Calculated properties

Formula, Space group, System, Theory, Volume [Å³/atom]
chalcopyrite CdGeAs2, -, at a pressure of 2 GPa, HSE06 hybrid DFT, 24.6
C4H12Br4FeAs, F-43m, at 1 GPa, r2SCAN+D3(BJ), 13.9
NbW2MoS8, No. 156, -1.2% [1-100] uniaxial strain, r2SCAN+rVV10, 18.3
Mg5Y, No. 65, -, DFT (PBEsol), 24.0